[DFT (r2SCAN)] Zn4PtPd2 (Cmmm): volume-normalized absorption cross section of a small nanosphere in water (400–700 nm) = 24 μm²/μm³, volume-normalized absorption cross section of a small nanosphere in water (700–1350 nm) = 3.3 μm²/μm³
[DFT (r2SCAN)] RhBaRbH6 (F-43m): H 1s orbital occupancy per atom = 1.3, H 1s-band center vs. VBM (occupied states) = -1.71 eV